Simulation summary

* Si-N cleavage reaction in silicon nitride wet etching by aqueous OH⁻ (model cluster SiF3-NHSiH3), 4 additional explicit water molecules, 1 M etchant, associative mechanism: ωB97M-V/SMD//B3LYP-D4 (remark: this method missed its lab check; the change with temperature is unreliable; ωB97M-V's Si-N barriers are far below those from measured etch rates) Gibbs energy barrier at 80 °C (largest rise from the reactants or any minimum reached first) 60.3 kJ/mol, log10 of the Eyring rate per bond in s⁻¹ (80 °C, 1 mol/L of etchant) 3.9
* amorphous In-Ga-Zn oxide (In:Ga:Zn = 1:4:1), H atom (neighbours Ga at 1.62 Å (which has 3 O), Ga at 1.88 Å (4 O); nearest O at 2.54 and 2.65 Å) at an O vacancy holding one H (charge 0; as H on metal; the missing O was bonded to 3 Ga and 1 Zn; nearest metals Ga at 1.7 Å, Ga at 1.9 Å, Ga at 2.5 Å, Zn at 2.7 Å and Ga at 3.6 Å): HSE06 on r2SCAN geometries (remark: not checked against measurements; a learned potential made the glass; it may ionize in a larger cell; this form is never the stable one in HSE06) isotropic ¹H hyperfine coupling 8.5 MHz, principal ¹H hyperfine value (smallest in size) 7.3 MHz, principal ¹H hyperfine value (middle in size) 7.4 MHz, principal ¹H hyperfine value (largest in size) 10.6 MHz
* niobium cluster (n = 4) on a monolayer WS2 support, lowest-lying isomer found, unreacted with the support: DFT-PBEsol (remark: the same calculation in r2SCAN+rVV10 missed its lab check) energy per atom relative to the bulk metal 2.69 eV, energy to split into adsorbed clusters of 2 and 2 atoms 3.57 eV
* P segregated to the coincidence interface between Rh(111) and Ti(0001), one solute atom per 1.00 nm², with Ti strained 1.6% and 1.6% to fit a 16:13 surface-cell match at 13.9° rotation: DFT-r2SCAN (remark: this method missed its lab check; an idealized interface, with no sites tried inside the Ti; the conductor would break within itself first) Rice-Wang change in the work of separation per solute atom (negative if embrittling) (solute on the Rh fracture surface) -0.93 eV, change in the work of separation per area (solute on the Rh fracture surface) -0.15 J/m²
* bare β-Si3N4(0001), surface Si atom (bonded to 3 N, and to N of the adsorbate; 0.2 Å below the adsorbate-free surface's top heavy atom; one of 2 alike) beside reacted HfCp(NMe2)3 (split into C11H22HfN3 (on N and Si) and H (on N)), coverage 0.67 per nm²: PBEsol ΔSCF on r2SCAN+rVV10 geometries (remark: its lab check passed, but had no case like this; the surface is metastable, as it has a lower form; other products may be lower) core-level Si 2p3/2 binding energy (from the vacuum level of the adsorbate-free surface, calibrated to one measured line) 106.32 eV, core-level Si 2p3/2 binding-energy shift (relative to the substrate's own line) -0.41 eV
* Al7InN8 (Cm, #8), interstitial K (K_i), chemically ordered alloy: DFT-HSE06 (remark: a lower state may be missing; a further charge may be stable; this method missed its lab check) highest stable charge 1 e, lowest stable charge 0.00 e
* titanium disilicide (TiSi2) (Cmcm, #63), vacancy-mediated La diffusion, Si-site substitution plus Si vacancy, a < c < b cell convention, element-rich limits at the elemental phases or spontaneous vacancy onset, ignoring other compounds: PBEsol on r2SCAN geometries (remark: the same calculation in r2SCAN missed its lab check; diffusion in real samples may be far faster) activation energy of diffusion with equilibrium vacancies (Ti-rich) 0.17 eV, activation energy of diffusion with equilibrium vacancies (Si-rich) 1.18 eV
* gas-phase proton-transfer reaction RuH2(O)F2 + H2 → RuH3(O)F + HF: r2SCAN-D4 on a saddle from the learned potential OrbMol-v2 (remark: not checked against measurements; DFT didn't confirm this saddle; a species has a lower, rearranged form) transition-state electronic energy relative to the separated reactants (singlet path) 97.6 kJ/mol
* gaseous Zr(NCO)(NMe2)3, name: tris(dimethylamido)(isocyanato)zirconium: G0W0@ωB97X-D3(BJ)//ωB97X-D3(BJ) (remark: not checked against measurements) binding energy of occupied level 7 (counted from the highest, with levels of like energy grouped) 14.7 eV, binding energy of occupied level 8 (counted from the highest, with levels of like energy grouped) 14.8 eV, binding energy of occupied level 9 (counted from the highest, with levels of like energy grouped) 15.1 eV, binding energy of occupied level 10 (counted from the highest, with levels of like energy grouped) 15.2 eV, binding energy of occupied level 11 (counted from the highest, with levels of like energy grouped) 15.6 eV, binding energy of occupied level 12 (counted from the highest, with levels of like energy grouped) 16.1 eV
* N(CH3)4⁺-assisted Si–Ge cleavage by aqueous OH⁻ in the Si(OH)3-GeH3 model of SiGe, 3 extra explicit H2O, [preassociated etchant] = 1 M, associative mechanism: ωB97M-V/C-PCM//B3LYP-D4 (remark: this method missed its lab check; the change with temperature is unreliable; ωB97M-V's barriers for Ge and SiGe are far above those from measured etch rates) log10 of the Eyring rate per bond in s⁻¹ (80 °C, 1 mol/L of preassociated etchant) 3.2
* zinc blende AlN co-doped with 8.33% Sr and 8.33% Hf on the cation sites, zero external stress, random alloy modelled by one Al40Sr4Hf4N48 SQS: DFT (LDA) (remark: not checked against measurements) lattice constant a 4.471 Å
* gaseous Si(NCO)2, name: bis(isocyanato)silicon: binary-encounter-Bethe (BEB) theory on G0W0 levels//ωB97X-D3(BJ) (remark: not checked against measurements) electron-impact ionization rate coefficient (Maxwellian electrons, kT = 2 eV) 2.2e-16 m³/s, electron-impact ionization rate coefficient (Maxwellian electrons, kT = 3 eV) 1.9e-15 m³/s, electron-impact ionization rate coefficient (Maxwellian electrons, kT = 5 eV) 1.3e-14 m³/s, electron-impact ionization rate coefficient (Maxwellian electrons, kT = 10 eV) 7.4e-14 m³/s
* c-boron nitride, interstitial H neighboring a vacancy on the N sublattice (H_i–V_N), charge 0, C3v symmetry, local vibrational mode: the only one, mainly a stretch of B-H: PBEsol at r2SCAN's lattice harmonic wavenumber 3100 cm-1
* N_O with added F near the a-SiO2/a-InGaZnO4 interface, depth in a-InGaZnO4 = 6.5 Å, relative to interface 1: DFT-HSE06 (remark: one site in one model; the glass itself may hold the carrier; includes a wider rearrangement of the stack; an unsure charge correction; this method missed its lab check) transition level above valence band of amorphous InGaZnO4 (+6/+4) 0.22 eV, transition level above valence band of amorphous InGaZnO4 (+4/+3) 2.12 eV
* amorphous In2O3, O atom (bonded to 4 In; 3.68 Å from the defect) at interstitial H (charge -1; as a hydroxyl; nearest metals In at 2.6 Å, In at 2.7 Å, In at 2.7 Å, In at 2.7 Å and In at 2.9 Å): DFT-r2SCAN (remark: not checked against measurements; a learned potential made the glass; it may ionize in a larger cell; metals trap two of the electrons, and in HSE06 such forms are almost never as stable as charge +1; without the cell's charged background, about 0.2 eV higher per unit of positive charge; with the core hole its sign may differ) initial-state O 1s binding-energy shift (relative to its element's mean in the defect-free film) 0.03 eV, initial-state O 1s binding-energy shift (relative to the same atom without the defect) -0.24 eV
* hydroxylated monoclinic HfO2(-111), with 2.3 terminal OH and 2.3 bridging OH per nm², loss peak (mostly the O-H stretch of hydrogen-bonded OH bonded to two Hf; the higher in wavenumber of 2 such) in the infrared difference spectrum (after less before, reacting groups only, field normal to the surface, 20 cm-1 line width) of the step O-H* + O-MoO2Cl* → (O)2MoO2* + HCl (earlier: MoO2Cl2 binds at O-H and loses Cl as HCl), 1.3 nm² cell: r2SCAN+rVV10 (remark: not checked against measurements; other bonds also changed, which the equation doesn't show; the product may have lower forms) infrared intensity lost (per cell, as that of one line of the same height) 24 km/mol
* Li-doped wurtzite ZnO with 8.33% cation substitution and compensating O vacancies on 4.17% of O sites, zero stress, single Zn44Li4O46 SQS, lowest-energy unconstrained switching path found, 48 f.u. reversed: r2SCAN+rVV10 (remark: not checked against measurements) switching barrier 51.6 meV per formula unit
* the aqueous cleavage of the Si-O bond of Si(OH)F2-OSiH3 (a cluster model of SiO2) by H3PO4, no further explicit waters, etchant at 1 mol/L, associative path: ωB97M-V/SMD//B3LYP-D4 (remark: this method missed its lab check) electronic energy of the product complex relative to the separated reactants -16.7 kJ/mol
* disilicon dinitride oxide (Si2ON2) (Cmc2_1, #36), B dopant on an O site (B_O), dopant-favourable growth limit, (Δμ_B, Δμ_O) = (-0.51, -4.66) eV with respect to the elements: r2SCAN with HSE06 band edges (remark: an unsure finite-size correction; not checked against measurements) formation energy with Fermi level at valence band top (charge +4) 1.41 eV
* hafnium zirconate (HfZrO4) (Pc, #7), O self-interstitial neighboring a W dopant on a Hf site (O_i–W_Hf), polar orthorhombic phase, Hf and Zr in alternate (001) planes, charge -2, spin 1, about C1 symmetry, nucleus: Zr with 8 O at 2.06 to 2.87 Å, 3.51 Å from the atom with the most spin: r2SCAN on HSE06 geometries net spin on the atom (in its Voronoi cell) 0.006 electrons
* fluorinated m-ZrO2(001) with 7.5 bridging F/nm², Si atom (in C3H9Si; bonded to 3 C, and to O of the surface) of reacted SiMe3Cl (split into C3H9Si (on O) and Cl (on Zr)), coverage = 0.93/nm2: r2SCAN+rVV10 (remark: other products may be lower) shortest bond length Si-C 1.86 Å, longest bond length Si-C 1.87 Å, bond length Si-O (to the surface) 1.72 Å, height above the adsorbate-free surface's top heavy atom 1.6 Å
* gallium monophosphide (GaP), interstitial H neighboring a Mg dopant on a Ga site (H_i–Mg_Ga), charge -1, spin 1/2, about Cs symmetry, nucleus: Ga with 4 P at 2.32 to 2.37 Å, 7.76 Å from the atom with the most spin: PBEsol on HSE06 geometries (remark: this charge is never the stable one) net spin on the atom (in its Voronoi cell) 0.019 electrons
* reaction [VO(H2O)5]²⁺ + C5H7O2⁻ ⇌ [VO(C5H7O2)(H2O)3]⁺ + 2 H2O in aqueous solution, ligand, in any protonation state: acetylacetonate: ωB97M-V/SMD//B3LYP-D4 with 12 explicit outer waters (remark: this method missed its lab check; the method's mean absolute error on like measurements is 2.5 log units; a structure keeps a stray imaginary mode) log10 of the binding constant at 25 °C 13.9, standard Gibbs energy of reaction at 25 °C -79.1 kJ/mol
* otherwise H-covered Si(110), gain peak (mostly the Si-H stretch of SiH bonded to three Si; the lower in wavenumber of 2 such) in the infrared difference spectrum (after less before, reacting groups only, field normal to the surface, 20 cm-1 line width) of the step SiCl4(g) → SiCl3* + Cl* (at two bonded surface atoms (bare Si and bare Si)), 1.3 nm² cell: r2SCAN+rVV10 (remark: the product may have lower forms) harmonic wavenumber 2185 cm-1
* the second intermediate in the aqueous cleavage of the Si-O bond of Si(OH)2F-OSi(OH)3 (a cluster model of SiO2) by water (helped by HF), 3 further explicit waters, etchant at 1 mol/L, associative path; at this point: adduct: ωB97M-V/SMD//B3LYP-D4 Si-O Wiberg bond order (bond to the leaving group) 0.38, intrinsic atomic orbital charge on the central Si 1.94 e, intrinsic atomic orbital charge on the leaving O -0.86 e
* amorphous indium gallium zinc oxide with an atomic ratio of In:Ga:Zn = 3:2:1, Ga atom (bonded to 4 O; 3.73 Å from the defect) at an O vacancy (charge +2; the missing O was bonded to 1 In and 2 Ga; nearest metals Ga at 1.9 Å, Ga at 2.1 Å, In at 2.1 Å, In at 3.3 Å and Ga at 3.5 Å): LAK on r2SCAN geometries (remark: such values missed their lab check; a learned potential made the glass; includes a lasting rearrangement of the glass) quadrupole coupling C_Q of ⁷¹Ga -33.6 MHz
* SiH3N(CH3)2(ads) → SiH2N(CH3)2(ads) + H(ads) on Ni-terminated δ-Ni2Si(100) (axes b < a < c), Cl-precovered at 5.7 nm⁻², A = 1.05 nm²: rev-vdW-DF2 (remark: this method missed its lab check on clean surfaces' barriers; the layer rearranges into a higher form than its reference, and a lower one may exist) energy of the transition state relative to the gas-phase reactant -1.71 eV, energy of the transition state less that on the clean surface, both relative to the gas 0.39 eV
* Nb/AlN(10-10) (single adatom, bare surface): HSE06+D3(BJ)//r2SCAN+rVV10 (remark: the same calculation in r2SCAN+rVV10 missed its lab check on metal adatoms; functionals disagree on its spin) adsorption energy from the free atom (negative if bound) -3.832 eV
* Zn adatom on W(211): r2SCAN+rVV10 (remark: this method missed its lab check on metal adatoms; the program warned about an electronic state; the slab's magnetism may be an artefact) adsorption energy from the free atom (negative if bound) -2.454 eV
* first transition state in the aqueous cleavage of the Si-H bond of Si(OSiH3)(SiH3)2-H (a cluster model of silicon's native oxide) by water (helped by H3PO4), 3 further explicit waters, etchant at 1 mol/L, associative path; at this point: Si-O forms: B3LYP-D4/C-PCM Si-H distance (bond to the leaving group) 1.521 Å, magnitude of the imaginary frequency 86 cm-1, Si-O distance (forming bond) 1.922 Å, angle between the forming bond and the bond to the leaving group 82 degrees
* alpha-quartz silicon(IV) oxide, Ga dopant on a Si site neighboring an Al dopant on a Si site (Ga_Si–Al_Si), ground-state configuration in each charge state: DD-r2SCAN (remark: the supercell may bias an open shell's anisotropy; not checked against measurements) slope of the formation energy with tensile biaxial strain in the (001) plane (charge -1, Fermi level at the valence band top) -87 meV/%, slope of the formation energy with tensile strain under uniaxial stress along [100] (charge -1, Fermi level at the valence band top, minimum over orientations) -53 meV/%, slope of the formation energy with tensile strain under uniaxial stress along [100] (charge -1, Fermi level at the valence band top, maximum over orientations) -28 meV/%
* amorphous In-Ga oxide (In:Ga = 1:2), In atom (bonded to 6 O; to 5 O without the defect; 3.36 Å from the defect) at interstitial H (charge -1; as H on metal; nearest metals Ga at 1.5 Å, Ga at 2.8 Å, Ga at 3.0 Å, Ga at 3.3 Å and In at 3.4 Å): DFT-r2SCAN (remark: such values missed their lab check, which had only other elements; a learned potential made the glass; usually not the lowest form at this charge) quadrupole coupling C_Q of ¹¹⁵In -180 MHz, field-gradient asymmetry η 0.35